First-principles data

[r²SCAN+rVV10] bare TiN(100), reaction C2H5O* → C2H5* + O* at a full inhibitor layer of ethanol (bound by EtOH → C2H5O* + ½ H2; 6.7 per nm²), 1.78 nm² cell (remark: this method missed its lab check on layers' densities and losses): Ea = 1.98 eV
[rev-vdW-DF2//r²SCAN+rVV10] amorphous HfO2 with 6.7 OH per 100 Å² of surface, reaction O-H* + Hf(NEtMe)4 → O-Hf(NEtMe)3* + HNEtMe (Hf(NEtMe)4 = tetrakis(ethylmethylamido)hafnium) at a full inhibitor layer of ethanol (bound by EtOH + OH* → C2H5O* + H2O; 5.9 per nm²), 1.19 nm² cell (remark: not checked against measurements; a lower path may exist; crowded by its periodic images; from a constrained structure, not a true saddle; one patch of a glass that a learned potential made): activation barrier relative to the adsorbed state = 5.63 eV
[rev-vdW-DF2//r²SCAN+rVV10] Si(100)-(2×1), with one NH2 and one H on each dimer, and every NH2 on the same side of the row, reaction Si-H* + Ru(dmbd)(CO)3 → Si-Ru(CO)3(dmbd·H)* (Ru(dmbd)(CO)3 = tricarbonyl(2,3-dimethylbutadiene)ruthenium), 1.18 nm² cell (remark: r2SCAN+rVV10 missed its lab check on barriers; the saddle may be that of another motion): activation barrier relative to the adsorbed state = 1.61 eV, energy of the transition state with respect to the separated reactants = 1.06 eV
[r²SCAN+rVV10] AlN(0001), with NH2 on three in four of the top Al atoms and NH3 on the rest, carrying the product of N-H* + RuCp2 → N-Ru(C5H5)* + CpH, reaction Ru(C5H5)* + H2 → RuH* + CpH, 1.00 nm² cell (remark: not checked against measurements; a structure isn't fully relaxed; an approximate top, which may be no true saddle; the polar slab has an unscreened field; the reference surface relaxed to a lower form; the saddle covers only part of the step): activation barrier relative to the adsorbed state = 1.65 eV, energy of the transition state with respect to the separated reactants = 1.58 eV
[r²SCAN+rVV10] Mo native oxide, modeled as a-MoO3 with 4.1 OH/nm², reaction C6H11O* + H2 → C6H12O + H* at a full inhibitor layer of 3-hexyne (bound by hexyne + H* → C6H11*; 2.7 per nm²), 1.46 nm² cell (remark: this method missed its lab check on layers' densities and losses; one patch of a glass that a learned potential made): activation barrier relative to the adsorbed state = 2.34 eV, energy of the transition state with respect to the separated reactants = 2.20 eV, energy change of reaction from isolated reactants to adsorbed products = 1.07 eV, E(separated products) − E(separated reactants) = 1.75 eV, by-product desorption energy = 0.67 eV
[r²SCAN+rVV10] Al2O3 (amorphous, bare surface), reaction [C6H5N]H* + Ru(EtCp)2 → [C6H5N]Ru(EtCp)* + EtCpH (Ru(EtCp)2 = bis(ethylcyclopentadienyl)ruthenium) at a full inhibitor layer of aniline (bound by aniline → C6H6N* + H*; 2.7 per nm²), less one molecule per cell,, 1.11 nm² cell (remark: not checked against measurements; crowded by its periodic images; one patch of a glass that a learned potential made): activation barrier relative to the adsorbed state = 3.75 eV
[RPBE//r²SCAN+rVV10] clean ruthenium (0001) surface, reaction C8H18O3P* → C8H17* + HO3P* at a full inhibitor layer of octylphosphonic acid (bound by OctPO3H2 → PC8H18O3* + ½ H2; 5.7 per nm²), 1.57 nm² cell (remark: r2SCAN+rVV10 missed its lab check on layers' densities and losses): Ea = 3.00 eV
[rev-vdW-DF2//r²SCAN+rVV10] α-cristobalite SiO2(101) at a coverage of 4.9 Cl nm⁻², reaction RuO4 → RuO4 (which only trades O with the surface, and is left with no bond to it), 1.63 nm² cell (remark: r2SCAN+rVV10 missed its lab check on barriers): activation barrier relative to the adsorbed state = 2.74 eV, energy of the transition state with respect to the separated reactants = 2.46 eV
[RPBE//r²SCAN+rVV10] bare Cu(111), reaction C5H7N2* + H2O → IMe + OH* at a full inhibitor layer of 1,3-dimethylimidazol-2-ylidene (bound by IMe → C5H7N2* + ½ H2; 3.4 per nm²), 1.48 nm² cell (remark: r2SCAN+rVV10 missed its lab check on layers' densities and losses): activation barrier relative to the adsorbed state = 1.38 eV, energy of the transition state with respect to the separated reactants = 1.35 eV, energy change of reaction from isolated reactants to adsorbed products = 0.33 eV, E(separated products) − E(separated reactants) = -0.81 eV, by-product desorption energy = -1.14 eV
[r²SCAN+rVV10] clean tungsten (110) surface, reaction C4H9S* + NH3 → BuSH + NH2* at a full inhibitor layer of butanethiol (bound by BuSH → C4H9S* + ½ H2; 6.1 per nm²), 1.48 nm² cell (remark: this method missed its lab check on layers' densities and losses; includes a rearrangement of the surface): activation barrier relative to the adsorbed state = 1.34 eV
[optB88-vdW//r²SCAN+rVV10] clean cobalt (0001) surface, reaction HfCp2Cl2 → Hf(C5H5)2Cl* + Cl* (HfCp2Cl2 = dichlorobis(cyclopentadienyl)hafnium), 0.84 nm² cell (remark: r2SCAN+rVV10 missed its lab check on barriers; a higher saddle may lie on the way; crowded by its periodic images; the adsorbed molecule has a nearly broken bond): activation barrier relative to the adsorbed state = 0.12 eV
[ωB97M-V//r²SCAN+rVV10] H-terminated Si0.5Ge0.5(100)-(2×1) (one H per dimer atom), reaction GeCl4 → GeCl3* + Cl*, 1.22 nm² cell (remark: r2SCAN+rVV10 missed its lab check on barriers; one random arrangement of the alloy; other bonds change too): activation barrier relative to the adsorbed state = 1.93 eV, energy of the transition state with respect to the separated reactants = 1.47 eV
[ωB97M-V//r²SCAN+rVV10] hydroxylated monoclinic ZrO2(-111), with 4.5 bridging OH per nm², carrying the product of Ru(dmbd)(CO)3 → Ru(dmbd)(CO)2* + CO, reaction Ru(dmbd)(CO)2* + H2 → Ru(dmbd)(CO)2(H2) (which leaves the surface), 1.33 nm² cell (remark: not checked against measurements): activation barrier relative to the adsorbed state = 0.78 eV, energy of the transition state with respect to the separated reactants = 0.56 eV, energy change of reaction from isolated reactants to adsorbed products = 0.03 eV, E(separated products) − E(separated reactants) = 0.72 eV, by-product desorption energy = 0.69 eV
[HSE06-D3(BJ)//r²SCAN+rVV10] (0001)-oriented β-Si3N4 surface exposing 6.0 Si-H sites/nm² and 6.0 NH sites/nm², reaction N-H* + HfCp(NMe2)3 → N-Hf(C5H5)(NMe2)2* + HNMe2 (HfCp(NMe2)3 = (cyclopentadienyl)tris(dimethylamido)hafnium), 1.50 nm² cell (remark: r2SCAN+rVV10 missed its lab check on barriers): activation barrier relative to the adsorbed state = 1.46 eV, energy of the transition state with respect to the separated reactants = 0.55 eV